Calculated properties

| Formula | Space group | Case | Method | Remark | Result |
|---|---|---|---|---|---|
| Ba4Ca2SnGeTe8 | C2/m | - | PBE0-1/3 | - | calculated energy band gap 3.07 eV |
| Fe₁₀Si | - | slab model of the (100) surface, about 10 Å thick, with Ru for the outermost Fe | optPBE-vdW | - | average DOS within approximately ±0.2 eV of the Fermi level 1.100 states/eV per atom; spin polarisation near the Fermi level -3.74 %; maximum site-projected spin moment 2.613 Bohr magnetons |
| Ga₉Zr₂Y | P4/mmm | - | DFT (PBEsol) | doubtful | average DOS within approximately ±0.4 eV of the Fermi level 0.378 states/eV per atom |
| Zn₄PdHf | P6/mmm | neutral boron interstitial defect, 36-atom cell, from the pure elements | SOGGA11 | doubtful: it includes the strain energy of another functional's geometry | energy of formation 1.32 eV |
| HgNaCsS₂ | C2/m | neutral hydrogen interstitial defect, 30-atom cell, from the pure elements | DFT (PBEsol) | - | energy of formation 1.24 eV |
| Ir₁₀Ta₅Hf | P2/m | - | hybrid DFT (HSE06) | doubtful: it includes the strain energy of another functional's geometry | formation energy from the elements -0.78 eV/atom |
| Ga₃PdCa₃Ge₂ | P6̄2m | - | MS-PBEl | - | average DOS within approximately ±0.2 eV of the Fermi level 0.298 states/eV per atom |
| HfRaO₃ | Pm3̄m | neutral oxygen interstitial, 35-atom cell, from the pure elements | DFT (PBEsol) | - | energy of formation 3.86 eV |
| V₅B₂Ge | Fmmm | gallium at the germanium position, 1 in 4 | DFT (PBEsol) | doubtful: it relaxed to a cell whose proportions differ from the given one's by over 8% | average DOS within approximately ±0.4 eV of the Fermi level 0.512 states/eV per atom |
| Ta₂MgSe₄ | Pnnm | - | DFT (PBEsol) | - | incompressibility 80 GPa |
| Zr₄HF₃ | I4̄2m | - | DFT (PBEsol) | doubtful: the cell and its end members may not have kept one structure | enthalpy of mixing ΔH_mix from the P42/mmc end members ZrH and ZrF -78.06 meV/atom |
| Pt₂MoSiGe₂ | Pmc2₁ | - | DFT (PBEsol) | - | average DOS within approximately ±0.4 eV of the Fermi level 0.241 states/eV per atom |